DFT results

Formula & Symmetry & System & Method & Remark & Isotropic ²⁹Si hyperfine coupling a [MHz] & Axial ²⁹Si hyperfine coupling b (A∥ = a + 2b) [MHz] \\
\hline
Si$_{2}$N$_{2}$O & Cmc2$_{1}$ & vacant oxygen site, charge -1, spin 1/2, about C1 symmetry, nucleus: Si with 3 N at 1.79 to 1.83 Å and 1 Si at 2.38 Å, 2.38 Å from the atom with the most spin & PBEsol on HSE06 geometries & the isotropic part lacks core polarization & -11.7 & -17.5 \\
Si-I & - & substitutional gold dopant, charge +1, spin 1, about Cs symmetry, nucleus: Si with 4 Si at 2.34 to 2.36 Å, 3.88 Å from the atom with the most spin, mean of 2 alike & HSE06 hybrid DFT & the ground state is unsure; the isotropic part lacks core polarization & -4.70 & -2.09 \\
4H-SiC & - & complex of a phosphorus-for-silicon substitution and a vacant carbon site, 4H polytype, charge +2, spin 1/2, on the quasi-cubic site of C and the quasi-cubic site of Si, about C3v symmetry, nucleus: Si with 4 C at 1.87 to 1.93 Å, 3.05 Å from the atom with the most spin, mean of 3 alike & PBEsol on HSE06 geometries & the isotropic part lacks core polarization & -22.9 & -3.67 \\
beta-Si$_{3}$N$_{4}$ & - & arsenic-for-nitrogen substitution, charge +1, spin 1/2, on the N site with 3 Si at a mean 1.73 Å, about C3h symmetry, nucleus: Si with 3 N at 1.70 to 1.71 Å and 1 As at 2.18 Å, 2.18 Å from the atom with the most spin, mean of 3 alike & r²SCAN on HSE06 geometries & this charge is never the stable one; the isotropic part lacks core polarization & 20.5 & 1.17 \\
low quartz (SiO$_{2}$) & - & silver-for-silicon substitution, charge -2, spin 1/2, about C2 symmetry, nucleus: Si with 4 O at 1.55 to 1.66 Å, 3.34 Å from the atom with the most spin, mean of 2 alike & DD-PBE0 on HSE06 geometries & the isotropic part lacks core polarization & -2.30 & -0.88 \\